## B2Ir7Y3 (R-3m, No. 166)
r²SCAN results
states at the Fermi level: 0.85 per eV per atom

## orthorhombic BiF3
r²SCAN results
bulk over shear modulus: 1.76
longitudinal sound speed: 3.75 km/s
transverse sound speed: 2.13 km/s
mean sound speed: 2.37 km/s
Debye temperature: 298 K
minimum lattice thermal conductivity: 0.80 W/(m K)

## O8Pd3Sr2 (C2/m, No. 12)
r²SCAN results
r2SCAN gap without the coupling: 1.16 eV

## Al6Ga2Zr (C2/m, No. 12)
r²SCAN results
interband ε2 (3 eV): 24
interband ε2 (5 eV): 4.9